DFT results

r2SCAN+rVV10 with HSE06 band edges predicts that ZrSeS on WSe2 (remark: this method failed a lab check: barrier for holes) has a hole barrier from the lower sheet into the upper of 0.972 eV.
r2SCAN+rVV10 with HSE06 band edges predicts that the ZrSe$_3$/MoS$_2$ vdW heterojunction (remark: this method failed a lab check: barrier for holes) has a hole barrier from the lower sheet into the upper of -0.391 eV.